Calculations on the B-Al pair (B_N–Al_B) in h-boron nitride [No. 194] (at the measured lattice, charge -2, atom: B with 3 B at 1.60 to 1.79 Å and 1 Al at 1.88 Å, part of the defect) with PBEsol ΔSCF on r2SCAN geometries (remark: such values missed their lab check, which had only other elements) yield a core-level B 1s binding-energy shift (relative to the perfect crystal) of -7.21 eV. Calculations on a B atom (bonded to 3 Cl, and to O of the surface) of intact adsorbed BCl3 on clean m-ZrO2(-111) (surface coverage 0.75 nm⁻²) with HSE06 ΔSCF on r2SCAN+rVV10 geometries (remark: not checked against measurements) yield a core-level B 1s binding-energy shift (relative to B bonded to 3 Cl in gaseous BCl3) of -2.35 eV. With RPBE ΔSCF on r2SCAN+rVV10 geometries, we obtain for a B atom (in BCl2; bonded to 2 Cl, and to N and Ti of the surface) of the adsorbed product of the step BCl3 → BCl2* + Cl* on bare TiN(100) surface (surface coverage 0.86 nm⁻²) (remark: not checked against measurements; the product may have lower forms) a core-level B 1s binding-energy shift (relative to B bonded to 3 Cl in gaseous BCl3, after adding the adsorbate-free surface's work function) of -6.64 eV. With HSE06 ΔSCF on r2SCAN geometries, we obtain for the Ge-B pair (Ge_Si–B_C) in 4H-silicon carbide (4H polytype, charge -1, on the C site with 4 Si at 1.89 Å and the Si site with 4 C at 1.89 to 1.90 Å, atom: B with 3 Si at 1.90 Å and 1 Ge at 1.95 Å, part of the defect) (remark: such values missed their lab check, which had only other elements) a core-level B 1s binding-energy shift (relative to B on Si's site at charge -1) of -3.85 eV.